DFT results

| Formula | Space group | System | Functional | Remark | ΔE_overall per atom removed [eV] |
|---|---|---|---|---|---|
| CuCl2(001) surface | - | reaction Cu* + 2 Cl* + iPrOH(g) → Cu vacancy + CuCl(OiPr)(g) + HCl(g) at a top Cu atom (originally bonded to 4 Cl), simulation cell with a 1.67 nm² cross-section parallel to the surface | RPBE//r2SCAN+rVV10 | r2SCAN+rVV10 missed its lab check on which materials etch; a lower magnetic state may exist; its electronic state is in doubt | 1.79 |
| amorphous HfOF2 | - | reaction Hf* + 4 F* + Hacac(g) → Hf vacancy + HfF3(acac)(g) + HF(g) at a top Hf atom (originally bonded to 6 F), simulation cell with a 1.39 nm² cross-section parallel to the surface | rev-vdW-DF2//r2SCAN+rVV10 | r2SCAN+rVV10 missed its lab check on which materials etch; one site of one small amorphous model | 2.08 |
| AgCl(100) surface | - | reaction Ag* + Cl* + DME(g) → Ag vacancy + AgCl(DME)(g) (DME = 1,2-dimethoxyethane) at a top Ag atom (originally bonded to 4 Cl), simulation cell with a 1.81 nm² cross-section parallel to the surface | ωB97M-V//r2SCAN+rVV10 | not checked against measurements; the whole slab distorted, so it may not be the real surface | 2.06 |
| CuCl(110) surface | - | reaction Cu* + Cl* + NH3(g) → Cu vacancy + CuCl(NH3)(g) at a top Cu atom (originally bonded to 3 Cl), simulation cell with a 1.60 nm² cross-section parallel to the surface | RPBE//r2SCAN+rVV10 | not checked against measurements; the whole slab distorted, so it may not be the real surface | -0.07 |
| fluorinated monoclinic HfO2(-111), with 18.3 F per nm² | - | reaction Hf* + 4 F* + 3 HNMe2(g) → Hf vacancy + HfF(NMe2)3(g) + 3 HF(g) at a top Hf atom (originally bonded to 6 F; already out on the surface, 6.3 Å from its lattice site), in a rebuilt form of the surface, 1.31 nm² cell | RPBE//r2SCAN+rVV10 | r2SCAN+rVV10 missed its lab check on which materials etch; the last uptake includes an O atom's return to its site; the surface has many rebuilt forms, and lower ones may exist; the surface is metastable, as it has a lower form | 4.66 |
| sixfold-coordinated site on GaF3(01-12) | - | reaction Ga* + 3 F* + Si(CH3)3(OCH3)(g) → Ga vacancy + GaF2(OCH3)(g) + SiF(CH3)3(g) at a top Ga atom (originally bonded to 6 F), simulation cell with a 2.01 nm² cross-section parallel to the surface | RPBE//r2SCAN+rVV10 | r2SCAN+rVV10 missed its lab check on which materials etch | 1.69 |
| CdF2(111) surface | - | reaction Cd* + 2 F* + HNMe2(g) → Cd vacancy + CdF(NMe2)(g) + HF(g) at a top Cd atom (originally bonded to 7 F), simulation cell with a 1.50 nm² cross-section parallel to the surface | rev-vdW-DF2//r2SCAN+rVV10 | r2SCAN+rVV10 missed its lab check on which materials etch | 4.29 |
| bulk-phase Ni | Fm-3m | etch reaction Ni(s) + 2 HCl(g) + TMEDA(g) → NiCl2(TMEDA)(g) + H2(g) (TMEDA = tetramethylethylenediamine) | r2SCAN+rVV10 | - | -1.40 |
| FeCl2(10-14) surface | - | reaction Fe* + 2 Cl* + 2 CH3CN(g) → Fe vacancy + FeCl2(CH3CN)2(g) at a top Fe atom (originally bonded to 5 Cl), simulation cell with a 1.50 nm² cross-section parallel to the surface | HSE06-D3(BJ)//r2SCAN+rVV10 | not checked against measurements; includes a rearrangement of the surface; the vacancy's form may be peculiar to r2SCAN+rVV10 | 1.86 |
| periodic bulk crystal of MgCl2 | R-3m | etch reaction MgCl2(s) + 2 PF3(g) → MgCl2(PF3)2(g) | HSE06-D3(BJ)//r2SCAN+rVV10 | only r2SCAN+rVV10 has a lab check's verdict | 2.08 |
| bulk MnCl2 | R-3m | etch reaction MnCl2(s) + 2 N2H4(g) → MnCl2(N2H4)2(g) | r2SCAN+rVV10 | - | -0.09 |
| YF3(010) with one added YF3 unit | - | reaction Y* + 3 F* + Al(CH3)3(g) → YF2(CH3)(g) + AlF(CH3)2(g) at the added Y atom (originally bonded to 6 F), simulation cell with a 1.66 nm² cross-section parallel to the surface | RPBE//r2SCAN+rVV10 | r2SCAN+rVV10 missed its lab check on which materials etch | 2.50 |
| fluorinated β-Ga2O3 (010) surface with an F coverage of 11.6 nm⁻² | - | reaction Ga* + 3 F* + CF3COOH(g) → Ga vacancy + GaF2(CF3COO)(g) + HF(g) at a top Ga atom (originally bonded to 3 F and 2 O), simulation cell with a 1.37 nm² cross-section parallel to the surface | rev-vdW-DF2//r2SCAN+rVV10 | r2SCAN+rVV10 missed its lab check on which materials etch; the surface is metastable, as it has a lower form | 3.72 |
| α-PdCl2(110) | - | reaction Pd* + 2 Cl* + 2 H(Me2amd)(g) → Pd vacancy + Pd(Me2amd)2(g) + 2 HCl(g) (Me2amd = N,N'-dimethylacetamidinate) at a top Pd atom (originally bonded to 4 Cl), simulation cell with a 1.55 nm² cross-section parallel to the surface | RPBE//r2SCAN+rVV10 | r2SCAN+rVV10 missed its lab check on which materials etch | 2.00 |
| ScF3(100) (5-fold-coordinated site) | - | reaction Sc* + 3 F* + Htfac(g) → Sc vacancy + ScF2(tfac)(g) + HF(g) (tfac = trifluoroacetylacetonate) at a top Sc atom (originally bonded to 5 F), simulation cell with a 1.62 nm² cross-section parallel to the surface | ωB97M-V//r2SCAN+rVV10 | r2SCAN+rVV10 missed its lab check on which materials etch; includes a rearrangement of the surface; the vacancy's form may be peculiar to r2SCAN+rVV10 | 4.57 |
| FeF3(01-12) at its fivefold site | - | reaction Fe* + 3 F* + HBr(g) → Fe vacancy + FeF2Br(g) + HF(g) at a top Fe atom (originally bonded to 5 F), 1.33 nm² cell | ωB97M-V//r2SCAN+rVV10 | r2SCAN+rVV10 missed its lab check on which materials etch | 4.54 |
| (111) crystal plane of beta-phase PbF2, as a surface | - | reaction Pb* + 2 F* + 2 C2H6(g) → Pb vacancy + Pb(C2H5)2(g) + 2 HF(g) at a top Pb atom (originally bonded to 7 F), simulation cell with a 1.35 nm² cross-section parallel to the surface | HSE06-D3(BJ)//r2SCAN+rVV10 | r2SCAN+rVV10 missed its lab check on which materials etch; may include a rearrangement of the surface; the vacancy's form may be peculiar to r2SCAN+rVV10 | 6.10 |
| α-AlF3(01-12), six-coordinated site | - | reaction Al* + 3 F* + 2 H(Me2amd)(g) → Al vacancy + AlF(Me2amd)2(g) + 2 HF(g) (Me2amd = N,N'-dimethylacetamidinate) at a top Al atom (originally bonded to 6 F), simulation cell with a 1.92 nm² cross-section parallel to the surface | HSE06-D3(BJ)//r2SCAN+rVV10 | r2SCAN+rVV10 missed its lab check on which materials etch | 5.37 |
| bulk BaF2 | Fm-3m | etch reaction BaF2(s) + 2 NH3(g) → BaF2(NH3)2(g) | HSE06-D3(BJ)//r2SCAN+rVV10 | only r2SCAN+rVV10 has a lab check's verdict | 2.70 |
| bare Cu2O(111) surface | - | reaction Cu* + HCl(g) + 2 pyridine(g) → Cu vacancy holding 1 H + CuCl(py)2(g) (py = pyridine) at a top Cu atom (originally bonded to 1 O), simulation cell with a 1.24 nm² cross-section parallel to the surface | r2SCAN+rVV10 | not checked against measurements; its electronic state is in doubt | -1.07 |
| NiCl2(10-14) surface | - | reaction Ni* + 2 Cl* + 2 Hacnac(g) → Ni vacancy + Ni(acnac)2(g) + 2 HCl(g) (acnac = 4-iminopent-2-en-2-olate) at a top Ni atom (originally bonded to 5 Cl), simulation cell with a 1.44 nm² cross-section parallel to the surface | rev-vdW-DF2//r2SCAN+rVV10 | r2SCAN+rVV10 missed its lab check on which materials etch | 1.49 |
| periodic bulk crystal of SnF4 | I4/mmm | etch reaction SnF4(s) + 2 HCOOH(g) → SnF2(HCOO)2(g) + 2 HF(g) | rev-vdW-DF2//r2SCAN+rVV10 | only r2SCAN+rVV10 has a lab check's verdict | 1.01 |
| MgF2(110) | - | reaction Mg* + 2 F* + N2H4(g) → Mg vacancy + MgF2(N2H4)(g) at a top Mg atom (originally bonded to 5 F), 1.58 nm² cell | r2SCAN+rVV10 | not checked against measurements | 4.80 |
| Fe(110) with an adatom | - | reaction Fe* + 2 HCl(g) + 2 NH3(g) → FeCl2(NH3)2(g) + H2(g) at the added Fe atom (originally bonded to 4 Fe), simulation cell with a 1.44 nm² cross-section parallel to the surface | r2SCAN+rVV10 | not checked against measurements | -2.18 |